{"formula": "BaSrCoPdN", "sg": "Imma", "xc": "DFT (PBEsol)", "isotropic aggregate V_S [km/s]": 2.280, "elastic-constant Debye temperature T_D [K]": 275.8}
{"formula": "barium gold gallium germanide (BaAu2GaGe)", "sg": "No. 119", "case": "-2.25% biaxial (110) strain at constant perpendicular cell length", "xc": "HSE06 hybrid DFT", "calculated VBM–CBM gap [eV]": 0.00}
{"formula": "calcium barium telluride (Ca2BaTe3)", "sg": "No. 164", "xc": "r2SCAN meta-GGA", "density [g/cm^3]": 4.593, "mean distance to the closest neighbouring atom [Å]": 3.270, "a-axis length [Å]": 4.670, "c-axis length [Å]": 11.49, "average Ba-site bond length (6 nearest neighbors) [Å]": 3.463}
{"formula": "Ag-Co compound Ag4Co", "sg": "No. 87", "xc": "HSE06 hybrid DFT", "formation energy [eV per atom]": 0.12}
{"formula": "tin molybdenum sulfide (SnMoS4)", "sg": "No. 8", "case": "+3% (100) biaxial strain", "xc": "rVV10", "remark": "without LO-TO splitting", "highest optical phonon frequency at Γ [cm⁻¹]": 350}
{"formula": "Pd-Ni-Ga compound Pd2NiGa", "sg": "No. 123", "xc": "OFR2", "volume per atom [Å^3/atom]": 13.3}
{"formula": "cesium gold bromide (CsAuBr6)", "sg": "No. 148", "xc": "DFT (PBEsol)", "remark": "doubtful: the cell is unstable against strain in DFT", "elastic constant C11 [GPa]": 15.71, "elastic constant C12 [GPa]": 7.98, "elastic constant C13 [GPa]": 6.79, "elastic constant C33 [GPa]": 25.11, "elastic constant C44 [GPa]": -1.80}
{"formula": "Sc2Cd", "sg": "Cmcm", "case": "on the lattice of Sc2Zn", "xc": "DFT-LDA", "calculated VBM–CBM gap [eV]": 0.00}